DFT results

When AgScPt2Ga2 (P-3m1) is calculated with LDA (remark: doubtful: it includes the strain energy of another functional's geometry), the enthalpy of formation is -0.75 eV atom⁻¹.

We ran MACE-MPA-0 (machine-learned potential) on Sc3PtMn2 (P4/mmm) and found that its frequency of the lowest Γ-point optical mode (negative values denote imaginary frequencies) is 80.86 cm-1.

When ordered Mg0.2Zn0.8S0.2Te0.8 (I-4m2) (+4.5% [110] uniaxial strain) is calculated with HSEsol, the calculated lowest direct band-gap energy E_dir is 1.959 eV.

We ran rVV10 on C6H14Fe2N4O4Se2 (P-1) and found that its directionally averaged hole effective mass (harmonic mean) is 2.289 mₑ, its polycrystalline shear modulus in the Voigt-Reuss-Hill approximation is 3.78 GPa, its Hill-averaged Young's modulus is 10.26 GPa and its Voigt-Reuss-Hill Poisson ratio ν_VRH is 0.357.